{"compound": "Pt7V(100) surface", "space_group": "I4/mmm", "system": "3.9 Å thick", "method": "r²SCAN", "magnetization M [μB/atom]": 0.06}